DFT results

## one F atom replacing one O atom in a-InGaZnO4 at a reduced density of 5.53 g/cm³, parent site O, CN = 3: Ga (1.81 Å), Zn (1.92 Å), In (2.13 Å)
HSE06 results
remark: a learned potential made the glass; not checked against measurements; one site in one model
reaction energy of filling the O vacancy (negative if favourable) (from ½F2, charge 0 when empty and +1 when filled, Fermi level at the conduction band minimum): -3.77 eV
reaction energy of filling the O vacancy (negative if favourable) (from ½F2, charge +2 when empty and +1 when filled, Fermi level at the conduction band minimum): -4.97 eV

## chlorine incorporated in place of oxygen in an amorphous oxide of In, Ga and Zn in the atomic ratio 2:1:1, site: O, original bond lengths: O–Zn 1.99 and 2.02 Å, O–In 2.15 and 2.17 Å
HISS results
remark: a learned potential made the glass; not checked against measurements; one site in one model
reaction energy of filling the O vacancy (negative if favourable) (from ½Cl2, charge 0 when empty and +1 when filled, Fermi level at the conduction band minimum): -2.04 eV
reaction energy of filling the O vacancy (negative if favourable) (from ½Cl2, charge +2 when empty and +1 when filled, Fermi level at the conduction band minimum): -3.34 eV